Calculated properties

We ran RPBE on an In atom occupying a Ni lattice site (In_Ni) in β-nickel monoaluminide (remark: not checked against measurements) and found that its defect relaxation volume is 14.7 Å3, its biaxial strain coefficient of the formation energy, (001) plane, tensile strain positive is -94 meV/% and its strain derivative of the defect formation energy under uniaxial tension along [100] is -28 meV/%.
When interstitial Al in Zr4Al3 (P6/mmm) is calculated with r2SCAN (remark: a host atom left its site as it relaxed), the defect relaxation volume (189-site supercell) is 23.0 Å3 and the distance from the point-defect atom to the closest zirconium atom is 2.47 Å.
We ran DD-r2SCAN on a Zn substitutional on B in cubic boron nitride (most stable geometry for each charge state) (remark: not checked against measurements) and found that its defect relaxation volume in charge state +1 at EF = E_VBM is 9.5 Å3, its relaxation volume for q = +1, EF at the CBM is 10.1 Å3, its sensitivity of the defect formation energy to biaxial tensile strain in the (001) plane, charge state +1, electron chemical potential at the VBM is -380 meV/%, its minimum ∂E_form/∂ε over orientations, uniaxial tension along [110] with lateral relaxation, charge state +1, Fermi level at Ev is -222 meV/% and its maximum strain derivative of the defect formation energy over orientations, uniaxial tension along [110], charge state +1, Fermi level at the VBM is -162 meV/%.
When a substitutional Rh dopant (Rh_Al) in cubic aluminum (Fm-3m) is calculated with r2SCAN, the defect relaxation volume (216-site supercell) is -7.2 Å3 and the distance from the point-defect atom to the closest aluminum atom is 2.77 Å.
When an interstitial H atom (H_i) in face-centered cubic iridium (in the lowest-energy configuration along its migration path) is calculated with RPBE (remark: the same calculation in PBEsol missed its lab check), the defect relaxation volume is 2.7 Å3.
When a Ga atom occupying a Si lattice site (Ga_Si) in low quartz (silica) (lowest-energy structure taken separately for each charge) is calculated with DD-r2SCAN (remark: not checked against measurements), the defect relaxation volume in charge state -1 at EF = E_VBM is 9.8 Å3, the relaxation volume for q = -1, EF at the CBM is -10.8 Å3, the sensitivity of the defect formation energy to biaxial tensile strain in the (001) plane, charge state -1, electron chemical potential at the VBM is -47 meV/%, the minimum ∂E_form/∂ε over orientations, uniaxial tension along [100] with lateral relaxation, charge state -1, Fermi level at Ev is -30 meV/% and the maximum strain derivative of the defect formation energy over orientations, uniaxial tension along [100], charge state -1, Fermi level at the VBM is -1 meV/%.
When the vacancy-Cu pair (V_As–Cu_Ga) in cubic gallium arsenide (lowest-energy structure taken separately for each charge) is calculated with HSE06, the defect relaxation volume in charge state -1 at EF = E_VBM is -14.2 Å3, the relaxation volume for q = -1, EF at the CBM is -32.9 Å3, the minimum dE_f/dε over defect orientations for biaxial tensile strain in the (001) plane, q = -1, EF at the VBM is 43 meV/%, the maximum dE_f/dε over defect orientations for biaxial tensile strain in the (001) plane, q = -1, EF at the VBM is 134 meV/%, the minimum ∂E_form/∂ε over orientations, uniaxial tension along [110] with lateral relaxation, charge state -1, Fermi level at Ev is 9 meV/% and the maximum strain derivative of the defect formation energy over orientations, uniaxial tension along [110], charge state -1, Fermi level at the VBM is 110 meV/%.
We ran r2SCAN on an interstitial Mn atom (Mn_i) in 3C-silicon carbide (in the lowest-energy configuration along its migration path) (remark: not checked against measurements) and found that its defect relaxation volume in charge state +2 at EF = E_VBM is 12.3 Å3 and its relaxation volume for q = +2, EF at the CBM is 11.4 Å3.